GeSi4C [P3m1, no. 156] / DFT-r2SCAN / mean density of states in a window of roughly ±0.2 eV centred on E_F 0.046 states/eV per atom
Ru2HgSi (110) [P4/mmm, no. 123], film 4.1 angstroms in thickness / DFT-PBEsol / mean density of states in a window of roughly ±0.2 eV centred on E_F 1.717 states/eV per atom
MnFePdNi (110) [P4mm, no. 99], film 7.6 angstroms in thickness / DFT-PBEsol / mean density of states in a window of roughly ±0.2 eV centred on E_F 0.764 states/eV per atom / spin polarization near the Fermi level -46.80 % / maximum site-projected spin moment 3.854 Bohr magnetons
C54 TiGe2 [Fddd], (010) surface, 13.0 Å film / PBE+rVV10L / mean density of states in a window of roughly ±0.2 eV centred on E_F 0.486 states/eV per atom
PtSb2 [P-3m1, no. 164] / DFT-r2SCAN / mean density of states in a window of roughly ±0.2 eV centred on E_F 0.552 states/eV per atom / mean carrier speed at the Fermi energy 9.057 10⁵ m/s
marcasite LiO2 (001) [Pnnm, no. 58], film 6.6 angstroms in thickness / DFT-PBEsol / mean density of states in a window of roughly ±0.2 eV centred on E_F 0.775 states/eV per atom
Ta4NbC5, (100) film, about 9 Å thick ({211} on the underlying cubic axes), with Hf for the outermost Ta / DFT-PBE / mean density of states in a window of roughly ±0.2 eV centred on E_F 0.413 states/eV per atom
Ge (10-10) [P6_3/mmc, no. 194], film 10.3 angstroms in thickness / vdW-DF2 (remark: doubtful: the cells may differ in a second way, such as a distortion that only some of them made, so their differences needn't come from the stated change) / mean density of states in a window of roughly ±0.2 eV centred on E_F 0.360 states/eV per atom
BaSi, thin (100)-oriented layer, ≈7-Å-thick layer / DFT-PBEsol / mean density of states in a window of roughly ±0.2 eV centred on E_F 0.829 states/eV per atom
PtNiSi2 (110) [P4mm, no. 99], film 4.6 angstroms in thickness / WC / mean density of states in a window of roughly ±0.2 eV centred on E_F 0.236 states/eV per atom
YNi2Ge2 [I4/mmm], (100) surface, 4.1 Å film / DFT-PBE / mean density of states in a window of roughly ±0.2 eV centred on E_F 0.671 states/eV per atom
RuCuAl4 (11-20) [R-3m, no. 166], film 6.1 angstroms in thickness / DFT-PBE / mean density of states in a window of roughly ±0.2 eV centred on E_F 0.618 states/eV per atom
W3GeSi5 [Fmm2], (010) surface, 20.5 Å film / optB88-vdW / mean density of states in a window of roughly ±0.2 eV centred on E_F 0.374 states/eV per atom
Ti3Pb [P63/mmc] / DFT-r2SCAN / mean density of states in a window of roughly ±0.2 eV centred on E_F 1.108 states/eV per atom
TiNiSi2 [Pmmn, no. 59] / DFT-PBEsol / mean density of states in a window of roughly ±0.2 eV centred on E_F 0.339 states/eV per atom
Mn2Ru3 [Immm] / DFT-PBE (remark: not the ground state) / mean density of states in a window of roughly ±0.2 eV centred on E_F 1.151 states/eV per atom / spin polarization near the Fermi level -5.32 % / maximum site-projected spin moment 1.817 Bohr magnetons
Mg2NiZnSn2 [R3m, no. 160] / DFT (LDA) / mean density of states in a window of roughly ±0.2 eV centred on E_F 0.375 states/eV per atom
NbNiAl2 [I-4m2, no. 119] / DFT-PBE / mean density of states in a window of roughly ±0.2 eV centred on E_F 0.869 states/eV per atom / mean carrier speed at the Fermi energy 2.859 10⁵ m/s / Hill-averaged shear modulus G_H 47.06 GPa / VRH Young's modulus 127.0 GPa / second-order elastic constant C11 181.2 GPa / second-order elastic constant C12 147.1 GPa
LiNiO2 (100) [C2/m, no. 12], film 7.1 angstroms in thickness / DFT-PBEsol / mean density of states in a window of roughly ±0.2 eV centred on E_F 0.473 states/eV per atom / spin polarization near the Fermi level -76.46 % / maximum site-projected spin moment 0.651 Bohr magnetons
GeSnC2 [R3m], (11-20) surface, 5.1 Å film / WC / mean density of states in a window of roughly ±0.2 eV centred on E_F 0.274 states/eV per atom
B11 ZrAg [P4/nmm], (001) surface, 6.5 Å film / r²SCAN+rVV10 / mean density of states in a window of roughly ±0.2 eV centred on E_F 1.970 states/eV per atom
Ti2NbN3 (001) [Immm, no. 71], film 4.6 angstroms in thickness / DFT-PBE / mean density of states in a window of roughly ±0.2 eV centred on E_F 0.642 states/eV per atom
Hf2Pd (110) [I4/mmm, no. 139], film 4.6 angstroms in thickness / DFT-PBEsol (remark: doubtful) / mean density of states in a window of roughly ±0.2 eV centred on E_F 1.247 states/eV per atom
Ag3Sn [Pmmn, no. 59] / PW91 / mean density of states in a window of roughly ±0.2 eV centred on E_F 0.275 states/eV per atom
CoP, (001) film, about 11 Å thick, with As for the outermost P / optB88-vdW / mean density of states in a window of roughly ±0.2 eV centred on E_F 0.461 states/eV per atom
CoNiGeSi [Pmn2_1, no. 31] / DFT-r2SCAN / mean density of states in a window of roughly ±0.2 eV centred on E_F 0.311 states/eV per atom
Cu3Al2, thin (001)-oriented layer, slab thickness ca. 8 Å, Miller indices {210} referred to the underlying cubic lattice / DFT-PBEsol / mean density of states in a window of roughly ±0.2 eV centred on E_F 0.340 states/eV per atom
NiCuAl3 [P3m1], (11-20) surface, 4.1 Å film / DFT-PBE / mean density of states in a window of roughly ±0.2 eV centred on E_F 0.489 states/eV per atom
MoPt2-type VPt2 [Immm, no. 71] / DFT-r2SCAN / mean density of states in a window of roughly ±0.2 eV centred on E_F 0.668 states/eV per atom / mean carrier speed at the Fermi energy 4.803 10⁵ m/s
Mn3S2Se (010) [Immm, no. 71], film 4.9 angstroms in thickness / revPBE / mean density of states in a window of roughly ±0.2 eV centred on E_F 0.675 states/eV per atom / spin polarization near the Fermi level 0.55 % / maximum site-projected spin moment 3.810 Bohr magnetons
TiHf2NbC4 [C2/m, no. 12] / DFT-PBE / mean density of states in a window of roughly ±0.2 eV centred on E_F 0.230 states/eV per atom
CdI2-type FeBr2 [P-3m1], sheet, 3 layers / DFT (LDA) / mean density of states in a window of roughly ±0.2 eV centred on E_F 1.258 states/eV per atom / spin polarization near the Fermi level -100 % / maximum site-projected spin moment 3.329 Bohr magnetons